Calculations on YLuAu6 (space group Pmm2, #25) (under uniaxial strain of -0.75% in the [001] direction) with PBEsol yield a calculated band gap of 0.0 eV.
With HSE06, we obtain for KAlSe2 (space group I4/mcm, #140) ((001) plane strained biaxially by -1.2%) a calculated band gap of 4.0 eV.
Calculations on LaLuSb2 (space group P4/mmm, #123) with LDA yield a calculated band gap of 0.0 eV.
Calculations on LaBiS (space group P4/nmm, #129) with HSE06 yield a calculated band gap of 0.0 eV.
With r2SCAN, we obtain for Pb5Zn2Se2Te5 (space group R3m, #160) (at the lattice parameters of Pb5Cd2Se2Te5) a calculated band gap of 0.3 eV.
With PBE0, we obtain for MgAl10O16 (space group R3m, #160) (under uniaxial strain of +1.6% in the [1-100] direction) a calculated band gap of 7.3 eV.
Calculations on Fe2Pt3Ni2 (space group I4mm, #107) with HSE06 yield a calculated band gap of 0.0 eV.
With LDA, we obtain for YSeF (space group C2/m) a calculated band gap of 2.3 eV.